Calculated properties

formula, symmetry, system, method, remark, result
YSeF, P63/mmc, -, PBEsol, -, formation energy from the elements -2.88 eV per atom
orthorhombic PdYGe2, #63, -, PBEsol, -, cell volume per atom 18.9 A^3/atom
trigonal Al4Ga2As3Sb3, #156, "neutral Ga-on-As antisite defect (next to 1 Al and 3 Ga), 48 atoms/cell", HSE06, "doubtful: the moment doesn't fit the electron count, so bands are partly filled on this k-mesh", net spin magnetic moment per cell 1 Bohr magnetons; largest on-site spin moment 0.166 Bohr magnetons
tetragonal Al8In2N8SbAs, #81, -, HSE06, -, calculated band gap E_g 2.07 eV
monoclinic V2KBr3Cl3, #8, -, MS-PBEl, -, magnetic moment 0.56 μB per atom
monoclinic Sn3Ge2, #8, "Sb atom occupying a Sn lattice site (site 6 of 6), 1-in-18 replacement", HSE06, doubtful: it includes the strain energy of another functional's geometry, substitution energy -0.02 eV
cubic AlCuAuMn (110), #216, 6.5 Å thin film, LDA, -, magnetic moment 0.98 μB per atom
PbVAsO6, P312, "(11-20) surface, 7.5 Å film", HISS+SOC, doubtful: it includes the strain energy of another functional's geometry, γ_surf 0.29 J m-2
RhAgTe4, P2/m, "Cd substituting for Ag, 1 in 4", HISS, -, DOS near E_F (about ±0.4 eV) 0.254 states/eV per atom
trigonal Al3NiCoRh (11-20), #156, 6.1 Å thin film, PBEsol, -, DOS near E_F (about ±0.2 eV) 0.550 states/eV per atom; largest on-site spin moment 0.000 Bohr magnetons
tetragonal Ag2Au2Sr, #139, -, r²SCAN, -, formation energy from the elements -0.43 eV per atom
tetragonal InIr4Se8, #119, "Pt atom occupying an Ir lattice site, 1-in-8 replacement", PBEsol, -, substitution energy -0.51 eV
tetragonal AlCoFe4, #123, -, HSE06, -, DOS near E_F (about ±0.2 eV) 0.320 states/eV per atom; spin polarisation near the Fermi level -28.75 %; largest on-site spin moment 3.132 Bohr magnetons
orthorhombic Al6In5CdN12, #38, near configuration, MACE-MPA-0 (machine-learned potential), -, E(pair) − E(isolated defects) 0.351 eV
Fe6CoNi, R-3m, "neutral Co-on-Fe antisite (next to 8 Fe), 32-atom cell, from the pure elements", r2SCAN+rVV10, -, formation enthalpy -0.46 eV
monoclinic FeCaO2Cl, #12, "Sc atom occupying a Ca lattice site, 1-in-6 replacement", PBEsol, not the ground state, DOS near E_F (about ±0.4 eV) 0.354 states/eV per atom; spin polarisation near the Fermi level -58.15 %; net spin magnetic moment per cell 23 Bohr magnetons; largest on-site spin moment 3.503 Bohr magnetons
tetragonal In3Au4Ba2Sb, #115, "neutral vacancy on the Ba sublattice, 30 atoms/cell", vdW-DF-cx, -, DOS near E_F (about ±0.4 eV) 0.481 states/eV per atom
cubic GaTa6Sb, #200, "Mo atom occupying a Ta lattice site, 1-in-24 replacement", BEEF-vdW, -, DOS near E_F (about ±0.4 eV) 0.950 states/eV per atom
orthorhombic LuLaS3, #62, -, PBEsol, -, cell volume per atom 23.5 A^3/atom
Cs2IBr3F2, I4mm, -, PBEsol, -, calculated band gap E_g 1.64 eV
tetragonal Pd14MnNb, #123, "neutral vacancy on the Pd sublattice (site 2 of 5), 32-atom supercell, elemental reference states", r2SCAN+rVV10, -, formation enthalpy 1.47 eV
RbMg4Sb3, R-3m, "neutral Rb vacancy, 32-atom cell, from the pure elements", r2SCAN+D3(BJ)-ATM, -, formation enthalpy 2.87 eV
orthorhombic InLu2F7, #65, -, r²SCAN, -, calculated band gap E_g 4.38 eV
monoclinic In2Ba2O5 (001), #12, 5.9 Å thin film, SCAN+rVV10, -, valence band maximum below the vacuum level 5.18 eV
tetragonal Zn4O3S (100), #121, 7.2 Å thin film, BLYP, -, E_vac − E_CBM 3.71 eV
hexagonal In3NiRh2Y3, #189, -, PET-OMat-S (machine-learned potential), without LO-TO splitting, top zone-centre optical mode 182 1/cm
hexagonal Hf4C2AsSe (11-20), #187, 5.1 Å thin film, v2-sregTM, -, DOS near E_F (about ±0.2 eV) 0.617 states/eV per atom
Rh3GeBi2, Cmc21, -, r2SCAN+D3(BJ), -, formation energy from the elements -0.33 eV per atom
rhombohedral V2CS, #166, "neutral vacancy on the vanadium sublattice, 28-atom supercell, elemental reference states", r2SCAN+D3(BJ), -, formation enthalpy 2.38 eV
orthorhombic Ni5As2 (010), #72, 11.2 Å thin film, LDA, -, calculated band gap E_g 0.00 eV
Zr2ZnIn, -, "(100) film, about 11 Å thick ({110} on the underlying tetragonal axes), with Cd for the outermost In", PBEsol, -, work function Φ 3.92 eV
tetragonal Pd3NbMg2 (110), #123, 6.2 Å thin film, PET-MAD-S 1.6 (machine-learned potential), -, γ_surf 1.60 J m-2